{"compound": "CoNiCu", "space_group": "P4/nmm, tetragonal", "system": "(100) slab, film thickness 4.9 Å", "method": "DFT-HSE06", "electronic density of states near the Fermi level (within about 0.2 eV) [states/eV per atom]": 0.313, "spin polarization near the Fermi level [%]": -16.71, "largest atomic spin magnetic moment [μ_B]": 2.149}
{"compound": "BaRhB", "space_group": "P4/nmm, tetragonal", "system": "(101) slab, film thickness 10.8 Å", "method": "DFT-HSE06", "work function φ [eV]": 3.13}
{"compound": "YScHf2P4", "space_group": "P2/m, monoclinic", "system": "neutral nitrogen interstitial (N_i), 32-atom supercell, referenced to the pure elements", "method": "SCAN+rVV10", "remark": "doubtful: it includes the strain energy of another functional's geometry", "defect formation energy [eV]": 0.42}
{"compound": "Fe3Co2Ni3", "space_group": "P4mm", "system": "(110) surface, 3.4 Å film", "method": "GAM", "remark": "doubtful: it includes the strain energy of another functional's geometry", "surface energy [J/m²]": 2.27}
{"compound": "FeNb2O6", "space_group": "C2/m, monoclinic", "system": "(010) slab, film thickness 5.6 Å", "method": "DFT-PBEsol", "surface energy [J/m²]": 0.87}
{"compound": "CrHfCN", "space_group": "P4/mmm", "system": "F substituting for C, 1 in 8", "method": "DFT-PBEsol", "remark": "doubtful: the result may have an error that comes from the set-up or the analysis", "largest atomic spin magnetic moment [μ_B]": 2.275}
{"compound": "BeHgZnTe3", "space_group": "Imm2, orthorhombic", "method": "DFT-r2SCAN", "computed lowest direct band-gap energy E_dir [eV]": 1.219}
{"compound": "Ta2V3Mo", "space_group": "R-3m, rhombohedral", "system": "neutral tantalum on the vanadium site (Ta_V), supercell size: 24 atoms", "method": "DFT-r2SCAN", "electronic density of states near the Fermi level (within about 0.4 eV) [states/eV per atom]": 0.641}
{"compound": "La3Ti2N6", "space_group": "I4/mmm, tetragonal", "system": "(101) slab, film thickness 11.6 Å", "method": "DFT-HSE06", "remark": "doubtful: it includes the strain energy of another functional's geometry", "surface energy [J/m²]": 1.22}
{"compound": "YTaGe", "space_group": "P4/nmm, tetragonal", "system": "(100) slab, film thickness 6.0 Å", "method": "DFT-r2SCAN", "electronic density of states near the Fermi level (within about 0.2 eV) [states/eV per atom]": 1.124}
{"compound": "Mg4Au3Ga", "space_group": "P4/mmm", "system": "(110) surface, 6.9 Å film", "method": "DFT (LDA)", "computed Eg [eV]": 0.00}
{"compound": "Ba2MgAu6Al", "system": "(11-20) film, about 10 Å thick (on the ordered crystal's own axes), with Ag for the outermost Au", "method": "DFT-HSE06", "work function φ [eV]": 3.67}
{"compound": "KTlCdSnTe4", "space_group": "I222, orthorhombic", "method": "DFT-HSE06", "computed Eg [eV]": 1.77}
{"compound": "K2Pd2CoS4", "space_group": "Fmmm, orthorhombic", "system": "(110) slab, film thickness 5.3 Å", "method": "DFT-PBEsol", "magnetization M [μB per atom]": 0.24}
{"compound": "LaNi3GaB", "space_group": "P-31m, trigonal", "method": "BEEF-vdW", "electronic density of states near the Fermi level (within about 0.4 eV) [states/eV per atom]": 0.652}
{"compound": "WRh7", "space_group": "Fm-3m, cubic", "system": "neutral rhodium on the tungsten site (Rh_W), supercell size: 32 atoms", "method": "DFT-r2SCAN", "electronic density of states near the Fermi level (within about 0.4 eV) [states/eV per atom]": 1.141}